r²SCAN predicts that SrCu2Te2 (P-3m1) has a hole mass (harmonic mean over directions) of 0.246 m_e. AK13 predicts that orthorhombic Na₂TlCl₃ (Immm) (remark: doubtful) has a hole mass (harmonic mean over directions) of 1.058 m_e.